TiNi4P2(001) surface (No. 136), 8.8 Å thin film; r2SCAN; average DOS within approximately ±0.2 eV of the Fermi level 0.818 states/eV per atom
WSSe (No. 62), two-dimensional (2D) nanosheet, 3 monolayers; rVV10; electron affinity 4.01 eV
RhNiSi2 (P4mm), Ge substituting for Si (next to 4 Ni, 2 Rh and 4 Si), 1 in 16; HSE06; energy of substitution 0.57 eV
K2AgCoH6 (No. 164), neutral potassium self-interstitial (K_i), relative to the pure elements, supercell of 30 atoms; vdW-DF3-opt1 (remark: doubtful: it includes the strain energy of another functional's geometry); E_form 0.94 eV